DFT-PBEsol predicts that LiYSeTe [R3m] has a volume of 24.7 A^3/atom.

DFT (r2SCAN) predicts that tetragonal Pt₂CuAl intermetallic [#123] has an e-ph resistivity at 300 K (I ∥ ab) of 12.26 uOhm cm, a 300 K lattice-scattering resistivity along c of 8.943 uOhm cm, an electron-phonon interaction constant lambda of 0.170 and an electron mean free path at 300 K of 19.70 nm.

DFT (r2SCAN) predicts that monoclinic cadmium tin sulfide CdSnS₂ [#12] ((001) biaxial strain, ε = -2.4%) (remark: without LO-TO splitting) has a highest-frequency Γ mode without LO–TO splitting of 256 cm⁻¹.

hybrid DFT (HSE06) predicts that orthorhombic cadmium stannate (Cd₂SnO₄) [#74] (keeping the Mg₂SnO₄ lattice) has a computed minimum direct band gap of 2.494 eV.

DFT (r2SCAN) gives tetragonal potassium lithium cadmium selenide KLiCdSe₂ [#119] a ΔH_f of -1.20 eV/atom.

PET-OMat-S (machine-learned potential) predicts that trigonal Be₃Zn₃S₄Te₂ [#156] has a volume of 20.1 A^3/atom.

r2SCAN+rVV10 gives NbMoSeTe3 [P3m1] (remark: doubtful: two programs disagree under rVV10) a magnetization M of 0.14 μB per atom.

DFT (LDA) predicts that Ti2ZnPb [P4/mmm] (on the lattice of Ti2ZnGa) (remark: without LO-TO splitting) has a highest-frequency Γ mode without LO–TO splitting of 358 cm⁻¹.